{"compound": "TiTaSi4", "space_group": "F222", "system": "(110)-oriented surface, 6.3 Å slab", "method": "PET-OMat-S (machine-learned potential)", "surface energy γ [J/m2]": 2.32}
{"compound": "ordered Al0.25Ga0.75Sb0.25As0.75", "space_group": "R3m", "method": "r2SCAN", "formation energy [eV per atom]": -0.40}
{"compound": "In2GaPAs2", "space_group": "I-4m2", "method": "PBE", "average volume per atom [Å^3/atom]": 26.6}
{"compound": "Sr2CaMgF8", "space_group": "I4/mmm", "method": "PBE", "me* [m0]": 0.56}
{"compound": "WS2", "space_group": "P6_3/mmc", "system": "freestanding sheet, N = 2 layers", "method": "LDA", "hole eff. mass (directional harmonic avg.) [m0]": 0.891}
{"compound": "Ta2Nb4N3", "space_group": "C2/m", "method": "PBE", "electronic density of states near the Fermi level (within about 0.4 eV) [states/eV per atom]": 0.415, "Nb2N–Ta2N mixing energy (P-31m endmembers as reference) [meV per atom]": -4.317}
{"compound": "ordered ScTa0.5Nb0.5N2", "space_group": "P-6m2", "method": "PBE", "bulk modulus B [GPa]": 268}
{"compound": "Bi2O2Se", "space_group": "I4/mmm", "system": "(101)-oriented surface, 7.4 Å slab", "method": "PW91", "conduction band minimum below the vacuum level [eV]": 2.83}
{"compound": "Li4NH", "space_group": "I41/a", "system": "C substituting for N, 1 in 10", "method": "PBE", "theoretical ε(lowest unoccupied) − ε(highest occupied) [eV]": 0.423}
{"compound": "Tl3ClBr2", "space_group": "P-6m2", "system": "with -2.4% equibiaxial strain parallel to (0001) in the ordered crystal's frame", "method": "PBE", "a-axis lattice constant [Å]": 4.476, "c-axis length [Å]": 12.50}
{"compound": "CoNiCu", "space_group": "I4mm", "system": "(110)-oriented surface, 5.3 Å slab", "method": "r2SCAN", "remark": "doubtful: it includes the strain energy of another functional's geometry", "surface energy γ [J/m2]": 2.21}
{"compound": "TaVMoO8", "system": "freestanding sheet", "method": "PW91", "remark": "doubtful: it includes the strain energy of another functional's geometry", "formation energy [eV per atom]": -2.26}